Calculated properties

- Se_W in free-standing monolayer 2H-WSe₂ under 2% biaxial tensile strain: hybrid DFT (HSE06) (remark: not checked against measurements) formation energy when neutral (from solid Se and bcc W) 4.85 eV, defect formation energy in the neutral charge state, W-rich limit 5.81 eV, defect formation energy in the neutral charge state, Se-rich limit 2.95 eV
- gas-phase dissociation SiCl2(NEtMe) → SiCl(NEtMe) + Cl: ωB97M-V//ωB97X-D3(BJ) (remark: not checked against measurements) bond dissociation energy (BDE) at 0 K 2.59 eV
- first transition state in GaAs hydrolysis in liquid water, modeled as Ga-As bond breaking in the Ga(OH)₂(H₂O)-AsH₂ cluster, 4 further explicit waters, in pure water, hydrolysis; at this point: H transfer: B3LYP-D4/C-PCM length of the Ga–As bond to the leaving group 2.449 Å, absolute value of the imaginary frequency 1011 cm-1
- amorphous multicomponent oxide with In, Ga and Zn cations in a mole ratio of 2:2:1, In atom (bonded to 6 O; to 5 O without the defect; 2.89 Å from the defect) at interstitial H (charge -1; as a hydroxyl; nearest metals Zn at 2.3 Å, Ga at 2.4 Å, Ga at 2.4 Å, In at 2.8 Å and In at 2.9 Å): LAK on r2SCAN geometries (remark: such values missed their lab check, which had only other elements; a learned potential made the glass; it may ionize in a larger cell; metals trap two of the electrons, and in HSE06 such forms are almost never as stable as charge +1) ¹¹⁵In quadrupolar coupling constant C_Q -203 MHz